First-principles data

According to Stillinger-Weber (force field), ordered Cd₀.₇₅Zn₀.₂₅S₀.₇₅Se₀.₂₅ [Pm, no. 6] (+1.5% axial strain in the [010] direction) has a strain-induced change in total energy of 1.714 meV per atom and a uniaxial stress σ (positive in tension) of 1.537 GPa.
At the CHGNet 0.3.0 (machine-learned potential) level, MnSrF₄ [I4/mcm, no. 140] (remark: doubtful: the cell is unstable against strain in DFT) shows a bulk modulus B of 61 GPa.
At the SevenNet-0 (machine-learned potential) level, CoMnSc [Imma, no. 74] (remark: not the ground state) shows a formation energy per atom of -0.3 eV/atom.
At the r2SCAN+SOC level, B2 IrAl [Pm-3m] shows a mean Fermi speed of 4.875 10⁵ m/s.